Q: What does DFT (PBEsol) give for a (110) surface slab of AuCuPd4 (about 12 Å thick)?
A: The E_vac − E_F is 5.28 eV.

Task: estimate the DFT (PBEsol) result for Al2As5Ga2In (Cm, #8).
Answer: volume 19.3 Å3/atom